Relaxed structures from a DFT study of Ni on Ga's site at the As core of the Lomer edge dislocation in GaAs (F-43m)

They can include metastable forms and reference structures, such as a clean host or a free molecule. Learned potentials proposed many of the starting structures, and made any amorphous part.

The defect in the dipole's cell (As280Ga279Ni, charge -1, net moment 2 μB), relaxed in r2SCAN:
560
Lattice="19.9079 -20.1493 -2.0116 19.9108 20.1493 1.9971 0 0 16.0337" pbc="T T T"
Ga 19.954 -17.998 -0.011
As 22.05 -16.561 -0.008
As 18.089 -16.495 -0.004
Ga 24.436 -12.281 -0.009
Ga 20.445 -12.246 -0.006
Ga 16.546 -12.147 -0.007
Ga 12.632 -11.985 -0.007
As 26.514 -10.881 -0.01
As 18.532 -10.756 -0.006
As 22.457 -10.808 -0.008
As 10.616 -10.678 -0.004
As 14.638 -10.681 -0.005
Ga 8.631 -6.677 -0.003
Ga 12.597 -6.677 -0.005
Ga 16.498 -6.566 -0.006
Ga 20.369 -6.476 -0.008
Ga 24.385 -6.464 -0.009
Ga 28.481 -6.37 -0.011
Ga 32.575 -6.367 -0.012
As 10.614 -5.364 -0.004
As 6.725 -5.226 -0.003
As 14.503 -5.226 -0.005
As 18.354 -5.039 -0.007
As 22.319 -5.028 -0.008
As 26.362 -4.973 -0.01
As 34.684 -4.97 -0.012
As 30.524 -4.848 -0.012
Ga 9.398 -1.24 -0.004
Ga 11.832 -1.24 -0.004
Ga 5.553 -0.822 -0.002
Ga 15.676 -0.822 -0.006
Ga 1.538 -0.738 -0.001
Ga 19.69 -0.742 -0.007
Ga 23.727 -0.698 -0.009
Ga 37.298 -0.665 -0.014
Ga 27.829 -0.615 -0.01
Ni 33.346 -0.577 -0.013
As 32.791 -1.958 1.866
Ga 32.271 2.633 1.944
As 19.547 -19.402 1.992
Ga 18.299 -15.092 1.999
Ga 22.261 -15.14 1.996
As 20.334 -13.667 1.999
As 24.349 -13.735 1.995
As 16.474 -13.524 1.997
Ga 18.531 -9.362 1.998
Ga 22.458 -9.364 1.996
Ga 26.505 -9.39 1.994
Ga 30.527 -9.397 1.993
Ga 10.615 -9.336 2
Ga 14.626 -9.336 1.998
As 8.606 -8.019 2.001
As 12.623 -8.019 1.999
As 16.577 -7.935 1.999
As 20.471 -7.9 1.997
As 24.467 -7.926 1.995
As 28.513 -7.873 1.993
Ga 10.614 -4.03 2.001
Ga 6.842 -3.864 2.001
Ga 14.386 -3.865 2
Ga 18.16 -3.625 1.997
Ga 22.133 -3.595 1.996
Ga 26.234 -3.512 1.992
Ga 34.769 -3.479 1.974
Ga 30.591 -3.337 1.99
As 8.789 -2.514 2
As 12.439 -2.515 2.001
As 5.118 -2.215 2.002
As 16.109 -2.215 1.998
As 20.048 -2.149 1.997
As 24.06 -2.119 1.995
As 36.972 -2.111 1.979
As 28.234 -2.027 1.989
Ga 8.184 1.91 2.002
Ga 13.048 1.911 1.999
Ga 4.056 2.1 2.003
Ga 17.178 2.099 1.997
Ga 21.193 2.146 1.996
Ga 25.133 2.202 1.992
Ga 35.954 2.211 1.956
Ga 28.804 2.664 1.974
As 10.617 3.107 2
As 6.244 3.469 2.002
As 14.991 3.468 1.999
As 19.097 3.584 1.997
As 23.07 3.636 1.996
As 26.781 3.923 1.991
As 34.283 3.916 1.987
As 30.547 4.253 1.981
Ga 8.603 7.721 2.001
Ga 12.633 7.721 2
Ga 16.708 7.868 1.998
Ga 20.7 7.901 1.997
Ga 24.597 8.004 1.995
Ga 28.514 8.163 1.992
As 10.618 9.245 2
As 14.629 9.268 1.999
As 18.686 9.339 1.998
As 22.61 9.395 1.996
As 26.506 9.466 1.995
Ga 24.641 13.584 1.995
Ga 16.752 13.691 1.998
Ga 20.766 13.678 1.997
As 18.816 15.125 1.998
As 22.783 15.111 1.996
Ga 33.207 -0.652 3.934
Ga 19.944 -18.006 3.998
As 22.041 -16.565 3.999
As 18.068 -16.514 3.998
Ga 24.434 -12.282 4
Ga 20.443 -12.248 4.003
Ga 16.544 -12.148 4.001
Ga 12.631 -11.987 4.002
As 26.512 -10.882 3.998
As 18.53 -10.757 4.002
As 22.455 -10.81 4.001
As 10.616 -10.679 4.004
As 14.637 -10.682 4.002
Ga 8.631 -6.678 4.006
Ga 12.597 -6.677 4.004
Ga 16.497 -6.566 4.003
Ga 20.369 -6.476 4.001
Ga 24.383 -6.465 3.999
Ga 28.476 -6.373 3.997
Ga 32.576 -6.371 3.997
As 10.614 -5.364 4.005
As 6.725 -5.226 4.005
As 14.502 -5.226 4.004
As 18.354 -5.039 4.001
As 22.319 -5.028 4
As 26.36 -4.973 3.996
As 34.679 -4.959 3.982
As 30.523 -4.853 3.988
Ga 9.397 -1.239 4.004
Ga 11.831 -1.239 4.005
Ga 5.549 -0.822 4.006
Ga 15.676 -0.822 4.002
Ga 1.531 -0.741 4.005
Ga 19.692 -0.742 4.001
Ga 23.732 -0.699 3.998
Ga 37.303 -0.695 3.982
Ga 27.83 -0.625 3.988
As 7.749 0.529 4.006
As 13.479 0.53 4.003
As 3.675 0.695 4.007
As 17.553 0.695 4.001
As 21.586 0.745 4
As 25.626 0.815 3.998
As 35.416 0.825 3.969
As 29.29 1.341 3.992
As 31.777 1.341 3.987
Ga 10.617 4.634 4.005
Ga 6.405 4.912 4.006
Ga 14.83 4.911 4.003
Ga 18.883 5.009 4.001
Ga 22.851 5.052 4
Ga 26.684 5.297 3.994
Ga 34.372 5.292 3.987
Ga 30.536 5.557 3.984
As 8.583 6.215 4.005
As 12.652 6.215 4.004
As 16.794 6.413 4.002
As 20.813 6.477 4.001
As 24.669 6.626 3.998
As 28.526 6.823 3.993
As 32.538 6.83 3.994
Ga 14.637 10.761 4.004
Ga 18.682 10.787 4.002
Ga 22.609 10.79 4
Ga 26.515 10.812 3.999
As 16.673 12.225 4.002
As 24.563 12.214 3.999
As 12.628 12.277 4.003
As 20.668 12.251 4.001
Ga 22.975 16.525 4
Ga 18.992 16.565 3.998
As 21.087 18.002 3.999
As 19.548 -19.404 6.005
Ga 18.288 -15.103 6.006
Ga 22.256 -15.143 6.004
As 20.327 -13.674 6.005
As 24.346 -13.737 6.003
As 16.475 -13.523 6.007
Ga 18.529 -9.363 6.006
Ga 22.458 -9.364 6.004
Ga 26.504 -9.392 6.002
Ga 30.526 -9.4 6.001
Ga 10.615 -9.338 6.009
Ga 14.625 -9.338 6.007
As 8.606 -8.021 6.01
As 12.622 -8.02 6.008
As 16.576 -7.936 6.007
As 20.47 -7.901 6.005
As 24.466 -7.926 6.003
As 28.512 -7.874 6
Ga 10.614 -4.03 6.009
Ga 6.842 -3.864 6.009
Ga 14.386 -3.865 6.008
Ga 18.16 -3.625 6.005
Ga 22.133 -3.595 6.004
Ga 26.228 -3.518 6.001
Ga 34.818 -3.518 5.995
Ga 30.536 -3.368 5.996
As 8.789 -2.513 6.008
As 12.439 -2.514 6.009
As 5.118 -2.215 6.011
As 16.109 -2.214 6.006
As 20.048 -2.148 6.005
As 24.061 -2.118 6.003
As 36.982 -2.113 5.994
As 28.229 -2.024 6
As 32.821 -2.02 5.985
Ga 8.181 1.91 6.01
Ga 13.047 1.911 6.007
Ga 4.05 2.098 6.011
Ga 17.179 2.099 6.005
Ga 21.192 2.145 6.004
Ga 25.132 2.202 6.002
Ga 35.916 2.193 5.983
Ga 28.796 2.675 5.996
Ga 32.261 2.671 5.994
As 10.616 3.107 6.009
As 6.239 3.468 6.01
As 14.991 3.468 6.007
As 19.097 3.584 6.006
As 23.069 3.636 6.005
As 26.773 3.929 6.001
As 34.282 3.928 5.998
As 30.529 4.272 5.999
Ga 8.602 7.72 6.01
Ga 12.633 7.721 6.008
Ga 16.708 7.868 6.007
Ga 20.701 7.901 6.005
Ga 24.597 8.004 6.002
Ga 28.515 8.159 5.998
As 10.617 9.244 6.008
As 14.63 9.267 6.007
As 18.687 9.339 6.006
As 22.61 9.394 6.004
As 26.507 9.463 6.001
Ga 24.642 13.583 6.004
Ga 16.75 13.695 6.001
Ga 20.766 13.677 6.004
As 18.817 15.127 6.002
As 22.784 15.11 6.004
Ga 19.944 -18.006 8.013
As 22.041 -16.565 8.009
As 18.068 -16.514 8.012
Ga 24.434 -12.282 8.007
Ga 20.443 -12.249 8.007
Ga 16.543 -12.148 8.013
Ga 12.631 -11.987 8.014
As 26.512 -10.883 8.006
As 18.53 -10.757 8.01
As 22.455 -10.81 8.007
As 10.616 -10.679 8.014
As 14.637 -10.683 8.012
Ga 8.631 -6.678 8.014
Ga 12.597 -6.677 8.012
Ga 16.497 -6.566 8.011
Ga 20.369 -6.476 8.009
Ga 24.382 -6.466 8.007
Ga 28.473 -6.378 8.006
Ga 32.58 -6.378 8.005
As 10.614 -5.364 8.013
As 6.726 -5.226 8.013
As 14.502 -5.226 8.012
As 18.354 -5.038 8.009
As 22.319 -5.027 8.008
As 26.36 -4.973 8.007
As 34.688 -4.971 8.004
As 30.526 -4.855 8.005
Ga 9.397 -1.239 8.013
Ga 11.831 -1.239 8.013
Ga 5.549 -0.822 8.015
Ga 15.676 -0.822 8.011
Ga 1.532 -0.742 8.016
Ga 19.692 -0.743 8.01
Ga 23.732 -0.699 8.008
Ga 37.312 -0.701 8.003
Ga 27.827 -0.625 8.007
Ga 33.226 -0.627 8.003
As 7.748 0.529 8.014
As 13.479 0.53 8.011
As 3.674 0.695 8.016
As 17.553 0.695 8.009
As 21.586 0.744 8.009
As 25.626 0.816 8.009
As 35.422 0.819 8.003
As 29.283 1.343 8.006
As 31.771 1.342 8.005
Ga 10.617 4.634 8.013
Ga 6.402 4.911 8.014
Ga 14.83 4.911 8.011
Ga 18.883 5.008 8.01
Ga 22.851 5.052 8.009
Ga 26.681 5.3 8.007
Ga 34.373 5.297 8.005
Ga 30.529 5.568 8.006
As 8.582 6.214 8.013
As 12.651 6.214 8.012
As 16.794 6.413 8.011
As 20.812 6.477 8.01
As 24.666 6.628 8.008
As 28.519 6.831 8.007
As 32.537 6.831 8.005
Ga 14.64 10.759 8.011
Ga 18.682 10.788 8.009
Ga 22.609 10.789 8.008
Ga 26.517 10.808 8.007
As 16.673 12.228 8.007
As 24.565 12.212 8.007
As 12.63 12.275 8.011
As 20.669 12.251 8.009
Ga 22.976 16.525 8.008
Ga 19.001 16.558 8.008
As 21.088 18.002 8.008
As 19.548 -19.403 10.018
Ga 18.298 -15.093 10.012
Ga 22.26 -15.14 10.012
As 20.334 -13.668 10.011
As 24.349 -13.735 10.011
As 16.474 -13.525 10.017
Ga 18.531 -9.363 10.014
Ga 22.458 -9.364 10.011
Ga 26.503 -9.392 10.01
Ga 30.526 -9.4 10.01
Ga 10.615 -9.336 10.018
Ga 14.626 -9.336 10.016
As 8.606 -8.02 10.018
As 12.623 -8.019 10.016
As 16.577 -7.935 10.015
As 20.47 -7.9 10.013
As 24.466 -7.927 10.011
As 28.512 -7.875 10.011
Ga 10.614 -4.03 10.017
Ga 6.842 -3.865 10.018
Ga 14.386 -3.865 10.016
Ga 18.16 -3.625 10.014
Ga 22.133 -3.596 10.013
Ga 26.229 -3.518 10.012
Ga 34.819 -3.518 10.014
Ga 30.536 -3.367 10.015
As 8.789 -2.514 10.017
As 12.439 -2.514 10.017
As 5.118 -2.215 10.02
As 16.109 -2.215 10.015
As 20.048 -2.149 10.014
As 24.061 -2.118 10.013
As 36.982 -2.113 10.012
As 28.229 -2.024 10.014
As 32.822 -2.02 10.022
Ga 8.181 1.91 10.019
Ga 13.047 1.911 10.015
Ga 4.05 2.098 10.021
Ga 17.179 2.098 10.014
Ga 21.192 2.145 10.013
Ga 25.132 2.202 10.015
Ga 35.916 2.192 10.023
Ga 28.796 2.675 10.017
Ga 32.261 2.67 10.018
As 10.616 3.107 10.017
As 6.239 3.468 10.019
As 14.991 3.467 10.015
As 19.097 3.584 10.014
As 23.069 3.636 10.014
As 26.772 3.929 10.012
As 34.282 3.927 10.011
As 30.53 4.272 10.013
Ga 8.602 7.72 10.017
Ga 12.634 7.721 10.016
Ga 16.709 7.868 10.015
Ga 20.699 7.902 10.014
Ga 24.597 8.004 10.013
Ga 28.515 8.159 10.015
As 10.617 9.244 10.017
As 14.63 9.267 10.016
As 18.685 9.342 10.015
As 22.61 9.395 10.013
As 26.507 9.463 10.013
Ga 24.642 13.583 10.011
Ga 16.758 13.686 10.015
Ga 20.768 13.677 10.014
As 18.819 15.126 10.014
As 22.784 15.11 10.013
Ga 19.954 -17.999 12.021
As 22.05 -16.562 12.017
As 18.089 -16.496 12.015
Ga 24.435 -12.281 12.015
Ga 20.445 -12.246 12.016
Ga 16.546 -12.147 12.02
Ga 12.632 -11.985 12.022
As 26.514 -10.882 12.015
As 18.532 -10.756 12.018
As 22.457 -10.808 12.015
As 10.616 -10.678 12.021
As 14.638 -10.681 12.019
Ga 8.631 -6.677 12.022
Ga 12.597 -6.677 12.02
Ga 16.497 -6.566 12.019
Ga 20.369 -6.476 12.017
Ga 24.383 -6.465 12.016
Ga 28.476 -6.374 12.015
Ga 32.576 -6.371 12.013
As 10.614 -5.364 12.021
As 6.725 -5.226 12.022
As 14.503 -5.226 12.02
As 18.354 -5.039 12.018
As 22.319 -5.028 12.017
As 26.36 -4.973 12.017
As 34.68 -4.96 12.027
As 30.523 -4.854 12.021
Ga 9.397 -1.239 12.021
Ga 11.831 -1.239 12.021
Ga 5.549 -0.822 12.024
Ga 15.676 -0.822 12.019
Ga 1.532 -0.741 12.027
Ga 19.692 -0.742 12.018
Ga 23.732 -0.699 12.019
Ga 37.303 -0.695 12.024
Ga 27.829 -0.625 12.025
As 7.749 0.529 12.023
As 13.479 0.53 12.02
As 3.675 0.695 12.025
As 17.553 0.694 12.018
As 21.586 0.744 12.018
As 25.626 0.815 12.019
As 35.415 0.823 12.038
As 29.288 1.342 12.021
As 31.776 1.339 12.024
Ga 10.617 4.634 12.021
Ga 6.404 4.912 12.023
Ga 14.83 4.911 12.02
Ga 18.883 5.009 12.018
Ga 22.851 5.052 12.018
Ga 26.684 5.297 12.02
Ga 34.372 5.291 12.022
Ga 30.536 5.556 12.028
As 8.583 6.215 12.022
As 12.652 6.214 12.021
As 16.794 6.413 12.019
As 20.813 6.477 12.018
As 24.668 6.626 12.017
As 28.526 6.823 12.02
As 32.538 6.829 12.016
Ga 14.64 10.759 12.02
Ga 18.682 10.788 12.021
Ga 22.608 10.79 12.017
Ga 26.515 10.812 12.016
As 16.672 12.228 12.023
As 24.563 12.214 12.016
As 12.63 12.275 12.022
As 20.668 12.252 12.019
Ga 22.976 16.524 12.018
Ga 19.001 16.558 12.021
As 21.089 18.002 12.019
Ga 33.206 -0.654 12.074
As 19.56 -19.399 14.022
Ga 18.302 -15.088 14.022
Ga 22.263 -15.138 14.021
As 20.337 -13.665 14.022
As 24.351 -13.734 14.02
As 16.476 -13.523 14.023
Ga 18.531 -9.363 14.023
Ga 22.459 -9.363 14.02
Ga 26.505 -9.39 14.019
Ga 30.527 -9.397 14.018
Ga 10.615 -9.335 14.025
Ga 14.627 -9.336 14.024
As 8.606 -8.019 14.026
As 12.624 -8.019 14.025
As 16.578 -7.935 14.024
As 20.471 -7.9 14.022
As 24.467 -7.926 14.02
As 28.513 -7.873 14.02
Ga 10.614 -4.03 14.025
Ga 6.842 -3.864 14.026
Ga 14.386 -3.865 14.025
Ga 18.16 -3.625 14.022
Ga 22.133 -3.595 14.021
Ga 26.234 -3.512 14.021
Ga 34.767 -3.479 14.034
Ga 30.592 -3.339 14.019
As 8.789 -2.514 14.025
As 12.439 -2.515 14.025
As 5.117 -2.215 14.028
As 16.109 -2.215 14.023
As 20.048 -2.149 14.022
As 24.06 -2.119 14.022
As 36.971 -2.111 14.027
As 28.234 -2.027 14.024
Ga 8.184 1.91 14.027
Ga 13.048 1.911 14.024
Ga 4.056 2.1 14.029
Ga 17.178 2.099 14.022
Ga 21.192 2.146 14.022
Ga 25.133 2.202 14.024
Ga 28.804 2.665 14.039
As 10.617 3.107 14.025
As 6.244 3.469 14.027
As 14.991 3.468 14.024
As 19.097 3.584 14.022
As 23.07 3.636 14.022
As 26.78 3.923 14.022
As 34.283 3.916 14.022
As 30.547 4.252 14.03
Ga 8.603 7.721 14.026
Ga 12.634 7.721 14.025
Ga 16.708 7.868 14.023
Ga 20.7 7.901 14.022
Ga 24.596 8.004 14.021
Ga 28.514 8.163 14.021
As 10.617 9.244 14.026
As 14.63 9.267 14.025
As 18.686 9.339 14.023
As 22.61 9.395 14.021
As 26.506 9.466 14.02
Ga 24.641 13.584 14.02
Ga 16.752 13.695 14.03
Ga 20.766 13.678 14.024
As 18.817 15.127 14.026
As 22.783 15.111 14.022
As 32.79 -1.959 14.143
Ga 35.953 2.209 14.051
Ga 32.271 2.632 14.068
As 7.751 0.529 16.031
As 13.479 0.529 16.028
As 3.68 0.696 16.033
As 17.552 0.695 16.026
As 21.583 0.744 16.026
As 25.62 0.812 16.025
As 35.408 0.837 16.021
As 31.831 1.205 16.024
As 29.321 1.318 16.023
Ga 10.618 4.635 16.03
Ga 6.406 4.912 16.031
Ga 14.83 4.911 16.028
Ga 18.883 5.009 16.027
Ga 22.851 5.052 16.026
Ga 26.682 5.298 16.024
Ga 34.374 5.292 16.021
Ga 30.532 5.565 16.023
As 8.584 6.215 16.03
As 12.652 6.215 16.029
As 16.794 6.413 16.028
As 20.813 6.477 16.026
As 24.667 6.627 16.024
As 28.521 6.828 16.023
As 32.539 6.831 16.022
Ga 14.638 10.761 16.028
Ga 18.682 10.787 16.027
Ga 22.609 10.79 16.025
Ga 26.515 10.812 16.024
As 16.674 12.225 16.029
As 24.564 12.214 16.024
As 12.629 12.277 16.03
As 20.668 12.251 16.027
Ga 22.974 16.526 16.026
Ga 18.991 16.565 16.031
As 21.087 18.002 16.028
